First-principles data

r2SCAN+rVV10 run on orthorhombic Cd14GeTe16 (0 1 0) in No. 25 finished: γ_surf = 0.4 J m-2
r2SCAN meta-GGA run on hexagonal LaNi4B (10-12) in No. 191, no spin finished: γ_surf = 1.8 J m-2
r2SCAN+rVV10 run on tetragonal MgCdTe2 (1 0 2) in No. 122 finished: γ_surf = 0.4 J m-2
r2SCAN+rVV10 run on rhombohedral WTeSe (10-17) in No. 160 (remark: may be polar) finished: γ_surf = 0.7 J m-2
r2SCAN meta-GGA run on orthorhombic Cs2Li2CuGaS4 (1 1 2) in No. 72 finished: γ_surf = 0.4 J m-2
r2SCAN meta-GGA run on Pd3Ge in Pnma, (100) surface finished: γ_surf = 1.5 J m-2
r2SCAN meta-GGA run on orthorhombic Li6Zn3Ga2WS12 (0 1 1) in No. 16 finished: γ_surf = 0.5 J m-2
r2SCAN meta-GGA run on trigonal AgZnAl (01-11) in No. 164 finished: γ_surf = 0.8 J m-2